Mo (space group Im-3m, no. 229), [0-11] step (for a miscut toward (100)) on the (211) surface, 1 ML high, unreconstructed by LDA on rescaled PBEsol geometries (remark: the same calculation in r2SCAN+rVV10 missed its lab check; depends on the convention for the terraces' area, here their perpendicular projection) => isolated-step energy per unit length (extrapolated from terrace widths of 4.5 to 15.4 Å) 109.8 meV/Å
RuAl (space group Pm-3m, no. 221), step running along the [1-10] direction on the (110) facet, 1 ML high, unreconstructed by DFT-PBEsol (remark: the same calculation in r2SCAN+rVV10 missed its lab check; not converged with the slab's thickness or the k-mesh) => isolated-step energy per unit length (extrapolated from terrace widths of 6.0 to 14.9 Å) 35.3 meV/Å
Ta (space group Im-3m, no. 229), step running along the [001] direction on the (110) facet, 1 ML high, unreconstructed by r2SCAN+rVV10 on rescaled PBEsol geometries (remark: this method missed its lab check) => isolated-step energy per unit length (extrapolated from terrace widths of 4.6 to 13.9 Å) 137.1 meV/Å
Cu (space group Fm-3m), B step (close-packed, with a triangular microfacet) on the (111) surface, unreconstructed, one layer high by r2SCAN+rVV10 on rescaled PBEsol geometries (remark: this method missed its lab check) => isolated-step energy per unit length (extrapolated from terrace widths of 5.1 to 13.8 Å) 121.8 meV/Å
NiAl (space group Pm-3m, no. 221), step running parallel to [011] on Al-terminated (100) terraces, 1 ML high, unreconstructed by LDA on rescaled PBEsol geometries (remark: the same calculation in r2SCAN+rVV10 missed its lab check) => isolated-step energy per unit length (extrapolated from terrace widths of 4.0 to 12.1 Å) 99.4 meV/Å
Al (space group Fm-3m, no. 225), open step edge parallel to [11-2] between (111) terraces, 1 ML high, unreconstructed by RPBE on rescaled PBEsol geometries (remark: the same calculation in r2SCAN+rVV10 missed its lab check) => isolated-step energy per unit length (extrapolated from terrace widths of 5.7 to 14.2 Å) 80.1 meV/Å